Simulation summary

r²SCAN+rVV10 gives PdGa2I8 [C2/m] a ⟨V_Bader⟩(Pd) of 20.2 Å3, a ⟨V_Bader⟩(Ga) of 15.6 Å3 and a ⟨V_Bader⟩(I) of 46.9 Å3.
r2SCAN gives B4 Fe1 Ir4 Y2 [Fmmm, orthorhombic] a ⟨V_Bader⟩(Y) of 13.8 Å3, a ⟨V_Bader⟩(Fe) of 11.9 Å3, a ⟨V_Bader⟩(Ir) of 18.0 Å3 and a ⟨V_Bader⟩(B) of 8.3 Å3.
r2SCAN gives Ba1 Ga1 Rh1 Zn2 [P4/mmm, tetragonal] a ⟨V_Bader⟩(Ba) of 27.6 Å3, a ⟨V_Bader⟩(Rh) of 23.1 Å3, a ⟨V_Bader⟩(Zn) of 20.6 Å3 and a ⟨V_Bader⟩(Ga) of 22.2 Å3.
r2SCAN gives monoclinic aluminum niobate a ⟨V_Bader⟩(Al) of 3.3 Å3, a ⟨V_Bader⟩(Nb) of 9.7 Å3 and a ⟨V_Bader⟩(O) of 14.3 Å3.
r2SCAN gives As2 Cs3 O8 Sc1 [P-3m1, trigonal] a ⟨V_Bader⟩(Cs) of 32.2 Å3, a ⟨V_Bader⟩(Sc) of 8.5 Å3, a ⟨V_Bader⟩(As) of 7.4 Å3 and a ⟨V_Bader⟩(O) of 16.3 Å3.
r2SCAN gives Al3 Pd4 Y1 [R-3m, rhombohedral] a ⟨V_Bader⟩(Y) of 15.6 Å3, a ⟨V_Bader⟩(Pd) of 23.9 Å3 and a ⟨V_Bader⟩(Al) of 7.4 Å3.
r2SCAN predicts that Au7 Ga1 Ge2 [Cmmm, orthorhombic] has a ⟨V_Bader⟩(Au) of 21.6 Å3, a ⟨V_Bader⟩(Ga) of 12.3 Å3 and a ⟨V_Bader⟩(Ge) of 15.7 Å3.
r²SCAN+rVV10 gives C5H4LiNO3S [P-1, triclinic] a ⟨V_Bader⟩(Li) of 3.1 Å3, a ⟨V_Bader⟩(C) of 10.4 Å3, a ⟨V_Bader⟩(O) of 18.3 Å3, a ⟨V_Bader⟩(N) of 16.2 Å3, a ⟨V_Bader⟩(H) of 6.3 Å3 and a ⟨V_Bader⟩(S) of 5.0 Å3.
r2SCAN predicts that Ni1 Y4 Zn3 [P4/mmm, tetragonal] has a ⟨V_Bader⟩(Y) of 17.1 Å3, a ⟨V_Bader⟩(Ni) of 25.0 Å3 and a ⟨V_Bader⟩(Zn) of 26.7 Å3.
r2SCAN gives Al6 Sc5 Y1 [Immm, orthorhombic] a ⟨V_Bader⟩(Y) of 16.9 Å3, a ⟨V_Bader⟩(Sc) of 12.8 Å3 and a ⟨V_Bader⟩(Al) of 26.2 Å3.
r2SCAN predicts that Ba1 Hf2 Mg2 O7 [I4/mmm, tetragonal] has a ⟨V_Bader⟩(Ba) of 22.5 Å3, a ⟨V_Bader⟩(Mg) of 4.7 Å3, a ⟨V_Bader⟩(Hf) of 9.7 Å3 and a ⟨V_Bader⟩(O) of 14.4 Å3.
r²SCAN+U gives Sr2LaPuO6 [P21/c] a ⟨V_Bader⟩(Sr) of 17.3 Å3, a ⟨V_Bader⟩(La) of 18.5 Å3, a ⟨V_Bader⟩(Pu) of 14.7 Å3 and a ⟨V_Bader⟩(O) of 15.7 Å3.
r2SCAN predicts that NiPd2Pt [C2/m] has a ⟨V_Bader⟩(Ni) of 10.7 Å3, a ⟨V_Bader⟩(Pd) of 14.5 Å3 and a ⟨V_Bader⟩(Pt) of 17.0 Å3.
r2SCAN predicts that Sr2RhIr3Si4 [P-4m2] has a ⟨V_Bader⟩(Sr) of 16.2 Å3, a ⟨V_Bader⟩(Rh) of 19.4 Å3, a ⟨V_Bader⟩(Ir) of 24.9 Å3 and a ⟨V_Bader⟩(Si) of 12.4 Å3.
r2SCAN gives Bi1 Pd6 Pt2 [C2/m, monoclinic] a ⟨V_Bader⟩(Pd) of 15.3 Å3, a ⟨V_Bader⟩(Pt) of 17.5 Å3 and a ⟨V_Bader⟩(Bi) of 17.1 Å3.
r²SCAN+rVV10 predicts that Na1 Np3 Rb2 S8 [Pc, monoclinic] has a ⟨V_Bader⟩(Rb) of 28.9 Å3, a ⟨V_Bader⟩(Na) of 8.9 Å3, a ⟨V_Bader⟩(Np) of 19.0 Å3 and a ⟨V_Bader⟩(S) of 33.9 Å3.
r²SCAN+rVV10 predicts that Ba3Sb2 (tribarium diantimonide) [I-42d, tetragonal] has a ⟨V_Bader⟩(Ba) of 32.8 Å3 and a ⟨V_Bader⟩(Sb) of 58.2 Å3.
r2SCAN predicts that Hf1 Sn2 [Fddd, orthorhombic] has a ⟨V_Bader⟩(Hf) of 16.8 Å3 and a ⟨V_Bader⟩(Sn) of 25.1 Å3.
r2SCAN predicts that Co1 In1 Sc2 [P4/mmm, tetragonal] has a ⟨V_Bader⟩(Sc) of 12.0 Å3, a ⟨V_Bader⟩(Co) of 22.8 Å3 and a ⟨V_Bader⟩(In) of 29.6 Å3.
r2SCAN predicts that Cu3 S1 Se2 Ta1 Te1 [Cm, monoclinic] has a ⟨V_Bader⟩(Cu) of 15.1 Å3, a ⟨V_Bader⟩(Ta) of 14.5 Å3, a ⟨V_Bader⟩(Te) of 36.7 Å3, a ⟨V_Bader⟩(Se) of 30.6 Å3 and a ⟨V_Bader⟩(S) of 27.1 Å3.
r2SCAN predicts that Au1 Li3 [Fm-3m, cubic] has a ⟨V_Bader⟩(Li) of 3.7 Å3 and a ⟨V_Bader⟩(Au) of 50.0 Å3.
r²SCAN+rVV10 predicts that C9H8F7NSi [P-1, triclinic] has a ⟨V_Bader⟩(N) of 11.8 Å3, a ⟨V_Bader⟩(H) of 6.5 Å3, a ⟨V_Bader⟩(Si) of 3.6 Å3, a ⟨V_Bader⟩(C) of 9.0 Å3 and a ⟨V_Bader⟩(F) of 15.4 Å3.
r2SCAN gives Ag2 Rh1 Zr1 [I4/mmm, tetragonal] a ⟨V_Bader⟩(Zr) of 13.4 Å3, a ⟨V_Bader⟩(Rh) of 19.6 Å3 and a ⟨V_Bader⟩(Ag) of 17.4 Å3.
r2SCAN gives ordered LaIn0.5Ga1.5 [Fmmm, orthorhombic] a ⟨V_Bader⟩(La) of 24.9 Å3, a ⟨V_Bader⟩(In) of 28.9 Å3 and a ⟨V_Bader⟩(Ga) of 24.6 Å3.